First-principles data

Ba3Ge6O9N4 (P3) was studied in r2SCAN, where its modulus of rigidity equals 40.8 GPa, its E-modulus equals 104 GPa, its ν equals 0.27, its D_calc equals 5.07 g/cm3, its bulk modulus B equals 73.5 GPa and its universal anisotropy equals 0.73. Sr5O14P3 (P63/m) was studied in r2SCAN, where its zz component of the P electric-field-gradient tensor in its principal axis system equals 0.33 ×10²¹ V/m² and its asymmetry parameter of the electric field gradient at P equals 0.31. Within r2SCAN, ScNbP2O12S (Cc) is found to have an electron density-of-states effective mass of 6.0 m_e, a conduction band effective density of states Nc at 300 K of 3.7e+20 cm^-3, an E_CB2 − E_CB1 of 0.07 eV, a mh* of 4.9 m_e, a m*_DOS,h of 5.3 m_e and a VB effective density of states at 300 K of 3.1e+20 cm^-3. Within r2SCAN, SnPd2Ba2 (C2/c) is found to have an unscreened Drude plasma energy of 2.26 eV, a lowest bare plasma energy over all polarisations of 1.73 eV, a lowest-energy plasmon of 9.29 eV, a solar absorptance of an opaque sample of 49 %, a visible transmittance T_vis at a film thickness of 10 nm of 33 % and a width of the photon-energy range with hyperbolic dispersion of 0.00 eV. Within r2SCAN+U, CrSO4·3H2O (Cc) is found to have a rate of change of the band gap with pressure of -18.2 meV/GPa, a computed band gap volume deformation potential of 0.72 eV, a computed dE_g^dir/d ln V of 0.59 eV, a logarithmic volume derivative of the magnetic moment of 0.02 and a bulk modulus B of 39.4 GPa. Within r2SCAN, germanium oxide (I-42d) is found to have a rate of change of the band gap with pressure of 31.8 meV/GPa, a computed band gap volume deformation potential of -0.87 eV, a computed dE_g^dir/d ln V of -2.90 eV and a bulk modulus B of 27.5 GPa. In experiments on GeO2 (amorphous), the bulk modulus is 23.9 GPa. Within r2SCAN+SOC, silver aluminum disulfide (P3m1) is found to have a r²SCAN bandgap including SOC of 2.31 eV. In the lab, AgAlS2 (chalcopyrite, I-42d) shows a band gap of 3.13 eV. TcTl2I4Cl2 (C2/m) was studied in HSE06, where its computed minimum direct band gap equals 1.65 eV.